DFT results

Calculations on a neutral Zn vacancy (next to 12 Zn) in VZn7 (Fm-3m) (32-atom cell, V-rich) with PBEsol (remark: doubtful) yield an energy of formation of 0.1 eV.
With LDA, we obtain for a neutral O-site vacancy (site 3 of 4) in CdZn3O4 (P21) (32-atom cell, μ_i = μ_i(pure element)) (remark: doubtful: it includes the strain energy of another functional's geometry) an energy of formation of 3.0 eV.
Calculations on a neutral Zn antisite on the Ge site in BaAuZn2Ge (I4mm) (25-atom cell, μ_i = μ_i(pure element)) with r²SCAN+SOC (remark: doubtful: it includes the strain energy of another functional's geometry) yield an energy of formation of 0.7 eV.
With HSE06, we obtain for a neutral Cu vacancy in Ir2NiCu2Al3 (Cmm2) (32-atom cell, from the pure elements) (remark: doubtful: it includes the strain energy of another functional's geometry) an energy of formation of 1.1 eV.
With PBEsol, we obtain for a neutral Sc-site vacancy in MgYSc2Cu4 (R-3m) (32-atom cell, μ_i = μ_i(pure element)) an energy of formation of 2.1 eV.
With PBEsol, we obtain for a neutral Ca antisite on the Mg site in CaMg3Bi3 (R-3) (28-atom cell, μ_i = μ_i(pure element)) an energy of formation of -0.5 eV.
Calculations on a neutral La-site vacancy (site 1 of 2) in La8Ge5As (I-4) (28-atom cell, μ_i = μ_i(pure element)) with MACE-MPA-0 (machine-learned potential) yield an energy of formation of 2.6 eV.
Calculations on a neutral O vacancy (next to 2 Ge and 1 Si) in SiGeO4 (Cmmm) (24-atom cell, from the pure elements) with PBEsol yield an energy of formation of 4.8 eV.
With HSE06, we obtain for a neutral Cu vacancy (site 2 of 2) in Pt2Cu3 (C2/m) (30-atom cell, Cu-rich) (remark: doubtful: it includes the strain energy of another functional's geometry) an energy of formation of 1.4 eV.
With PBEsol, we obtain for a neutral Al-site vacancy in MgGa6Al (P4/mmm) (32-atom cell, μ_i = μ_i(pure element)) an energy of formation of 0.2 eV.
With PET-OMat-S (machine-learned potential), we obtain for a neutral La-site vacancy in La2RuPt3As4 (P-4m2) (30-atom cell, μ_i = μ_i(pure element)) an energy of formation of 3.7 eV.
With BEEF-vdW, we obtain for a neutral W-site vacancy (5-fold site) in W2CrTeO12 (P1) (32-atom cell, μ_i = μ_i(pure element)) (remark: doubtful: it includes the strain energy of another functional's geometry) an energy of formation of 16.1 eV.
With PET-MAD-S 1.6+D3(BJ) (machine-learned potential), we obtain for a neutral Te-site vacancy (site 1 of 2) in Ba2GeO2Te2 (P21/m) (28-atom cell, μ_i = μ_i(pure element)) an energy of formation of 1.8 eV.
Calculations on a neutral C interstitial in Mg6In2Ga (P-62m) (27-atom cell, from the pure elements) with optPBE-vdW (remark: doubtful: it includes the strain energy of another functional's geometry) yield an energy of formation of 1.8 eV.
Calculations on a neutral Ca-site vacancy in CaVB4 (P6/mmm) (24-atom cell, μ_i = μ_i(pure element)) with revTPSS (remark: doubtful: it includes the strain energy of another functional's geometry) yield an energy of formation of 1.4 eV.
Calculations on a neutral Sn vacancy (site 2 of 4) in AuCu5Sn4Bi2 (P3m1) (36-atom cell, from the pure elements) with HSE06 (remark: doubtful: it includes the strain energy of another functional's geometry) yield an energy of formation of 1.0 eV.
With r²SCAN+D3(BJ), we obtain for a neutral La vacancy in LaGaSe2 (C2) (32-atom cell, from the pure elements) (remark: doubtful: it includes the strain energy of another functional's geometry) an energy of formation of 6.3 eV.
With r²SCAN-L, we obtain for a neutral Sb-on-Pd antisite (site 1 of 4) in Nb2Pd9Sb (P4/mmm) (24-atom cell, from the pure elements) (remark: doubtful: it includes the strain energy of another functional's geometry) an energy of formation of 2.1 eV.
With SevenNet-l3i5 (machine-learned potential), we obtain for a neutral B interstitial defect in VMnNi14 (P4/mmm) (32-atom cell, μ_i = μ_i(pure element)) an energy of formation of -0.5 eV.
With OFR2, we obtain for a neutral B-site vacancy in V2WB6 (P6/mmm) (27-atom cell, μ_i = μ_i(pure element)) (remark: doubtful: it includes the strain energy of another functional's geometry) an energy of formation of -0.3 eV.
Calculations on a neutral Sb-site vacancy (site 1 of 6) in InGa7As2Sb6 (P1) (32-atom cell, μ_i = μ_i(pure element)) with HSE06 (remark: doubtful: it includes the strain energy of another functional's geometry) yield an energy of formation of 3.2 eV.
With PBEsol, we obtain for neutral interstitial Se in NaCr5Se8 (C2/m) (28-atom cell, μ_i = μ_i(pure element)) an energy of formation of 1.2 eV.
With PBEsol, we obtain for a neutral vanadium-site vacancy in Hf4VC5 (I4/mmm) (50-atom cell, μ_i = μ_i(pure element)) an energy of formation of 5.5 eV.
Calculations on a neutral N-site vacancy (site 2 of 4) in InAlN2 (Pmn21) (32-atom cell, μ_i = μ_i(pure element)) with r²SCAN yield an energy of formation of 2.4 eV.